Computed values

When Ba4Ga3Pb (space group Pmm2) is calculated with MACE-MPA-0 (machine-learned potential), the volume is 37.6 Å³ per atom.
When Ag3Al5 (space group Pmmm) is calculated with r2SCAN, the volume is 16.5 Å³ per atom.
We ran BEEF-vdW on Y8C2BiAs3 (space group Amm2) (remark: doubtful: it includes the strain energy of another functional's geometry) and found that its energy of formation is -0.79 eV per atom.
We ran HSE06 on Cs2PbZn2S4 (space group C2/m) (+0.8% biaxial strain in the (001) plane) and found that its calculated smallest direct gap is 2.609 eV and its median energy of the optical transitions is 6.199 eV.